the reaction AlH(CH3)2* → Al(CH3)2* + H* on Al-terminated γ-TiAl(110) precovered with 7.3 Br per nm² (1.37 nm² cell) was studied in harmonic transition-state theory on rev-vdW-DF2 (remark: this method missed its lab check on clean surfaces' barriers; the layer has a lower arrangement that the search missed; the barrier may be too high, as the path starts above the reactants' lowest state; the saddle has no imaginary mode on a rigid slab; the surface itself rearranges; may include a further rebuilding of the surface; any barrier to entering the layer is left out), where its log10 of the reactive uptake coefficient at 300 °C, excluding site blocking by the layer equals -0.5. monoclinic (P21/c) HfO2 with Lu on 6.25% of the cation sites and compensating vacancies on 1.56% of the O sites (clamped to the polar phase's (001) plane at -2% biaxial strain, in its own lowest orientation, one quasi-random Hf30Lu2O63 cell) was studied in r2SCAN+rVV10 (remark: not checked against measurements), where its pseudocubic lattice parameter, shortest axis equals 4.929 Å, its intermediate pseudocubic lattice parameter equals 5.134 Å and its longest pseudocubic lattice parameter equals 5.344 Å. An ordered alloy formed by replacing 1 out of every 8 P atoms with As in InP (F-43m) (neutral In8P7As supercell, space group F-43m, (111)[11-2] shear, all other stress components relaxed) was studied in DFT-r2SCAN, where its In-As bond length (most elongated bond of this type) under a shear strain of 17.5% equals 2.632 Å, its In-As bond length (most elongated bond of this type) under a shear strain of 21% equals 2.641 Å, its In-As bond length (most elongated bond of this type) under a shear strain of 24.5% equals 2.650 Å, its In-As bond length (most elongated bond of this type) under a shear strain of 28% equals 2.661 Å, its In-As bond length (most elongated bond of this type) under a shear strain of 31.5% equals 2.673 Å and its In-As bond length (most elongated bond of this type) under a shear strain of 35% equals 2.689 Å. An aluminum dopant on a titanium site (Al_Ti) in anatase (TiO2) (μ_tot(q = 0) = 1 μB, μ_tot(q = -1) = 0 μB) was studied in DD-r2SCAN (remark: the same atoms are lower as another defect; such values missed their lab check), where its vertical optical emission energy, conduction band to defect, charge 0 before capture equals 1.41 eV.